Computed values

With HSE06, we obtain for O-vacancy defect near the interface of an amorphous Al<sub>2</sub>O<sub>3</sub> film on amorphous SiO<sub>2</sub> (at a depth of 0.5 Å in amorphous Al<sub>2</sub>O<sub>3</sub> from interface 2, 3-fold coordinated by Al) (remark: one site in one model; a metastable level; includes a wider rearrangement of the stack; not converged with the cell's size; this method missed its lab check; includes rebonding) a vertical defect level above the valence band edge of amorphous Al<sub>2</sub>O<sub>3</sub>, charge state 0 to +1 of 0.58 eV, a reorganisation energy released in charge state +1 after vertical charge transition from 0 of 2.33 eV and a configuration coordinate displacement ΔQ for the +1/0 transition of 18.1 amu^½ Å.